When the reaction C3H9OSi* + H* → C3H10OSi at a full inhibitor layer of (dimethylamino)trimethylsilane (bound by SiMe3(NMe2) + H* → SiC3H9* + C2H7N; 2.5 per nm²) on NH2/OH/NH-terminated amorphous Si2N2O (1.7, 3.4 and 3.4 groups/nm², respectively) (1.18 nm² surface unit cell) is calculated with transition-state theory on ωB97M-V//r²SCAN+rVV10 (remark: r2SCAN+rVV10 missed its lab check on layers' densities and losses; an upper limit; from a constrained structure, not a true saddle; its edge-sharing tetrahedra may be unusually reactive; one patch of a glass that a learned potential made; the slab has a lower form; with estimated vibrations), the Arrhenius activation energy of the forward reaction (250 °C) is 3.76 eV and the log10 of the rate constant of the forward reaction in s⁻¹ (250 °C) is -22.8.
We ran transition-state theory on r²SCAN+rVV10 on the reaction C4H11O3Si* + H* → C4H10 + H2O3Si* at a full inhibitor layer of butyltrihydroxysilane (bound by Si(nBu)(OH)3 + OH* → SiC4H11O3* + H2O; 3.6 per nm²) on a-Al2O3 (7.2 OH/nm²) (1.11 nm² surface unit cell) (remark: this method missed its lab check on layers' densities and losses; a higher saddle may lie on the way; one patch of a glass that a learned potential made; the slab has a lower form) and found that its Arrhenius activation energy of the forward reaction (250 °C) is 1.86 eV, its log10 of the prefactor of the forward reaction in s⁻¹ (250 °C) is 12.7, its log10 of the rate constant of the forward reaction in s⁻¹ (250 °C) is -5.3 and its log10 of the reverse rate constant in s⁻¹ (250 °C) is -10.9.
We ran transition-state theory on HSE06-D3(BJ)//r²SCAN+rVV10 on the reaction C2H6ClOSi* + H* → C2H7ClOSi at a full inhibitor layer of dichlorodimethylsilane (bound by SiMe2Cl2 + H* → SiC2H6Cl* + HCl; 2.8 per nm²) on amorphous SiO2 with 4.1 OH per nm² (1.45 nm² cell) (remark: r2SCAN+rVV10 missed its lab check on layers' densities and losses; one patch of a glass that a learned potential made; the slab has a lower form) and found that its Arrhenius activation energy of the forward reaction (250 °C) is 1.82 eV, its log10 of the rate constant of the forward reaction in s⁻¹ (250 °C) is -5.0, its log10 of the reverse rate constant in s⁻¹ (250 °C) is 11.5, its Arrhenius activation energy of desorption of the gaseous product (250 °C) is 0.58 eV and its log10 of the rate constant of desorption of the gaseous product in s⁻¹ (250 °C) is 11.8.
We ran transition-state theory on r²SCAN+rVV10 on the reaction CH3O3S* + H* → MeSO3H at a full inhibitor layer of methanesulfonic acid (bound by MeSO3H + OH* → CH3SO3* + H2O; 4.2 per nm²) on a-HfO2 (6.7 OH/nm²) (1.19 nm² surface unit cell) (remark: this method missed its lab check on layers' densities and losses; a higher saddle may lie on the way; one patch of a glass that a learned potential made) and found that its Arrhenius activation energy of the forward reaction (250 °C) is 1.34 eV, its log10 of the prefactor of the forward reaction in s⁻¹ (250 °C) is 14.0 and its log10 of the rate constant of the forward reaction in s⁻¹ (250 °C) is 1.1.
We ran transition-state theory on r²SCAN+rVV10 on the reaction CH3S* → CH3* + S* at a full inhibitor layer of methanethiol (bound by MeSH → CH3S* + ½ H2; 6.2 per nm²) on pristine TiN(100) (1.78 nm² surface unit cell) (remark: this method missed its lab check on layers' densities and losses) and found that its Arrhenius activation energy of the forward reaction (250 °C) is 1.76 eV, its log10 of the prefactor of the forward reaction in s⁻¹ (250 °C) is 12.5, its log10 of the rate constant of the forward reaction in s⁻¹ (250 °C) is -4.5 and its log10 of the forward rate per site in s⁻¹, ignoring the reverse reaction (250 °C) is -4.5.
We ran transition-state theory on HSE06-D3(BJ)//r²SCAN+rVV10 on the reaction C2H3O2* + H* → AcOH at a full inhibitor layer of acetic acid (bound by AcOH + OH* → C2H3O2* + H2O; 3.4 per nm²) on native oxide of tungsten, modeled as amorphous WO3 with 4.1 OH per nm² (1.46 nm² surface unit cell) (remark: r2SCAN+rVV10 missed its lab check on layers' densities and losses; a higher saddle may lie on the way; one patch of a glass that a learned potential made) and found that its Arrhenius activation energy of the forward reaction (250 °C) is 0.82 eV, its log10 of the rate constant of the forward reaction in s⁻¹ (250 °C) is 4.6 and its log10 of the reverse rate constant in s⁻¹ (250 °C) is 12.1.
When the reaction BuPO3H2* → BuPO3H2 at a full inhibitor layer of butylphosphonic acid (bound by BuPO3H2 + OH* → PC4H10O3* + H2O; 3.4 per nm²) on amorphous TiO2 with 4.1 OH per nm² (1.46 nm² cell) is calculated with transition-state theory on optB88-vdW//r²SCAN+rVV10 (remark: r2SCAN+rVV10 missed its lab check on layers' densities and losses; from a constrained structure, not a true saddle; one patch of a glass that a learned potential made; with estimated vibrations), the Arrhenius activation energy of the forward reaction (250 °C) is 0.08 eV and the log10 of the rate constant of the forward reaction in s⁻¹ (250 °C) is 12.7.
When the reaction C2H5O* → C2H4 + O* + H* at a full inhibitor layer of ethanol (bound by EtOH + OH* → C2H5O* + H2O; 4.5 per nm²) on hydroxylated m-ZrO2(-111) with 4.5 × 10¹⁴ bridging OH/cm² (1.33 nm² surface unit cell) is calculated with transition-state theory on rev-vdW-DF2//r²SCAN+rVV10 (remark: r2SCAN+rVV10 missed its lab check on layers' densities and losses), the Arrhenius activation energy of the forward reaction (250 °C) is 1.64 eV, the log10 of the rate constant of the forward reaction in s⁻¹ (250 °C) is -3.0 and the log10 of the reverse rate constant in s⁻¹ (250 °C) is 5.0.
We ran transition-state theory on optB88-vdW//r²SCAN+rVV10 on the reaction C2F3O2* → C2F3O* + O* at a full inhibitor layer of CF3COOH (bound by CF3COOH → C2O2F3* + ½ H2; 6.3 per nm²) on bare Ru(0001) surface (1.57 nm² surface unit cell) (remark: r2SCAN+rVV10 missed its lab check on layers' densities and losses) and found that its Arrhenius activation energy of the forward reaction (250 °C) is 1.28 eV, its log10 of the rate constant of the forward reaction in s⁻¹ (250 °C) is 0.8 and its log10 of the forward rate per site in s⁻¹, ignoring the reverse reaction (250 °C) is 0.8.
When the reaction C2H3O2* + H* → AcOH at a full inhibitor layer of acetic acid (bound by AcOH + NH2* → C2H3O2* + NH3; 4.3 per nm²) on amorphous Si3N4 surface with 4.3 NH2 nm⁻² and 4.3 NH nm⁻² (1.16 nm² surface unit cell) is calculated with transition-state theory on r²SCAN+rVV10 (remark: this method missed its lab check on layers' densities and losses; a higher saddle may lie on the way; its edge-sharing tetrahedra may be unusually reactive; one patch of a glass that a learned potential made; the saddle may be that of another motion; the slab has a lower form), the Arrhenius activation energy of the forward reaction (250 °C) is 2.14 eV, the log10 of the prefactor of the forward reaction in s⁻¹ (250 °C) is 12.5, the log10 of the rate constant of the forward reaction in s⁻¹ (250 °C) is -8.0 and the log10 of the reverse rate constant in s⁻¹ (250 °C) is 10.8.
When the reaction C4H10N* → C4H9* + HN* at a full inhibitor layer of butylamine (bound by BuNH2 → C4H10N* + ½ H2; 5.9 per nm²) on bare Mo(110) surface (1.54 nm² surface unit cell) is calculated with transition-state theory on optB88-vdW//r²SCAN+rVV10 (remark: r2SCAN+rVV10 missed its lab check on layers' densities and losses; with estimated vibrations), the Arrhenius activation energy of the forward reaction (250 °C) is 1.27 eV, the log10 of the rate constant of the forward reaction in s⁻¹ (250 °C) is 1.5 and the log10 of the forward rate per site in s⁻¹, ignoring the reverse reaction (250 °C) is 1.5.
When the reaction C5H13O2Si* → C3H7* + C2H6O2Si* at a full inhibitor layer of trimethoxy(propyl)silane (bound by Si(nPr)(OMe)3 → SiC5H13O2* + CH2O* + ½ H2; 2.0 per nm²) on bare W(110) surface (1.48 nm² surface unit cell) is calculated with transition-state theory on rev-vdW-DF2//r²SCAN+rVV10 (remark: r2SCAN+rVV10 missed its lab check on layers' densities and losses; an unconfirmed saddle; with estimated vibrations), the Arrhenius activation energy of the forward reaction (250 °C) is 1.34 eV, the log10 of the rate constant of the forward reaction in s⁻¹ (250 °C) is 0.6 and the log10 of the forward rate per site in s⁻¹, ignoring the reverse reaction (250 °C) is 0.6.
We ran transition-state theory on r²SCAN+rVV10 on the reaction C2H3O2* → CH3* + CO2 at a full inhibitor layer of acetic acid (bound by AcOH → C2H3O2* + ½ H2; 6.7 per nm²) on bare Cu(111) surface (1.48 nm² surface unit cell) (remark: this method missed its lab check on layers' densities and losses; a surface atom is also pulled from its site; with estimated vibrations) and found that its Arrhenius activation energy of the forward reaction (250 °C) is 2.65 eV, its log10 of the prefactor of the forward reaction in s⁻¹ (250 °C) is 13.2, its log10 of the rate constant of the forward reaction in s⁻¹ (250 °C) is -12.3 and its log10 of the reverse rate constant in s⁻¹ (250 °C) is 12.3.
When the reaction C6H6N* + H* → aniline at a full inhibitor layer of aniline (bound by aniline + OH* → C6H6N* + H2O; 4.2 per nm²) on Cu2O(100) model of the Cu native oxide, with 5.6 bridging OH sites per nm² (1.43 nm² surface unit cell) is calculated with transition-state theory on rev-vdW-DF2//r²SCAN+rVV10 (remark: r2SCAN+rVV10 missed its lab check on layers' densities and losses; a higher saddle may lie on the way), the Arrhenius activation energy of the forward reaction (250 °C) is 1.24 eV and the log10 of the rate constant of the forward reaction in s⁻¹ (250 °C) is 1.1.
When the reaction C5H13O2Si* → C3H7* + C2H6O2Si* at a full inhibitor layer of trimethoxy(propyl)silane (bound by Si(nPr)(OMe)3 → SiC5H13O2* + CH3O*; 1.3 per nm²) on bare TiSi2 (C54) (001) (1.57 nm² surface unit cell) is calculated with transition-state theory on rev-vdW-DF2//r²SCAN+rVV10 (remark: r2SCAN+rVV10 missed its lab check on layers' densities and losses; the slab has a lower form), the Arrhenius activation energy of the forward reaction (250 °C) is 1.74 eV, the log10 of the rate constant of the forward reaction in s⁻¹ (250 °C) is -3.6 and the log10 of the forward rate per site in s⁻¹, ignoring the reverse reaction (250 °C) is -3.6.
We ran transition-state theory on rev-vdW-DF2//r²SCAN+rVV10 on the reaction C4H9S* → C4H8 + SH* at a full inhibitor layer of butanethiol (bound by BuSH → C4H9S* + ½ H2; 6.1 per nm²) on bare Co(0001) surface (1.47 nm² surface unit cell) (remark: r2SCAN+rVV10 missed its lab check on layers' densities and losses; a higher saddle may lie on the way; with estimated vibrations) and found that its Arrhenius activation energy of the forward reaction (250 °C) is 2.02 eV, its log10 of the rate constant of the forward reaction in s⁻¹ (250 °C) is -6.3 and its log10 of the reverse rate constant in s⁻¹ (250 °C) is 2.0.